{"compound": "HfNiZnAl", "space_group": "F-43m", "method": "r2SCAN", "CIELAB lightness L*": 71, "a*": 6, "b*": 1, "colour coordinate C* (CIELAB)": 6}
{"compound": "Pd2AuGa8", "space_group": "C2/m, No. 12", "method": "r2SCAN", "CIELAB lightness L*": 87, "a*": -1, "b*": 1, "colour coordinate C* (CIELAB)": 1}
{"compound": "Sc3InO", "space_group": "Cmcm, No. 63", "method": "r2SCAN", "CIELAB lightness L*": 73, "a*": -4, "b*": 3, "colour coordinate C* (CIELAB)": 4}
{"compound": "AgInGa", "space_group": "F-43m", "method": "r2SCAN", "CIELAB lightness L*": 93, "a*": 0.00, "b*": -1, "colour coordinate C* (CIELAB)": 1}
{"compound": "SrZr2Se4", "space_group": "Cmcm, No. 63", "method": "r2SCAN+rVV10", "CIELAB lightness L*": 60, "a*": -1, "b*": -2, "colour coordinate C* (CIELAB)": 2}
{"compound": "Zr4PdSn", "space_group": "P4/mcc, No. 124", "method": "r2SCAN", "CIELAB lightness L*": 78, "a*": 1, "b*": 6, "colour coordinate C* (CIELAB)": 6}
{"compound": "PtAuSb4", "space_group": "P21/c, No. 14", "method": "r2SCAN", "CIELAB lightness L*": 81, "a*": 0.00, "b*": -2, "colour coordinate C* (CIELAB)": 2}
{"compound": "Ba2PtSn3", "space_group": "Pmm2", "method": "r2SCAN", "CIELAB lightness L*": 73, "a*": -1, "b*": 1, "colour coordinate C* (CIELAB)": 2}
{"compound": "HfTiMoAu", "space_group": "P4mm, No. 99", "method": "r2SCAN", "CIELAB lightness L*": 79, "a*": -2, "b*": 1, "colour coordinate C* (CIELAB)": 3}
{"compound": "CaCu5-type LaCu5", "method": "r2SCAN", "CIELAB lightness L*": 77, "a*": 4, "b*": 5, "colour coordinate C* (CIELAB)": 6}
{"compound": "Mg3Ga", "space_group": "I4/mmm", "method": "r2SCAN", "CIELAB lightness L*": 94, "a*": 0.00, "b*": 1, "colour coordinate C* (CIELAB)": 1}
{"compound": "ordered Zr2Sn0.5Si0.5", "space_group": "P4/mcc, No. 124", "method": "r2SCAN", "CIELAB lightness L*": 75, "a*": 2, "b*": 2, "colour coordinate C* (CIELAB)": 3}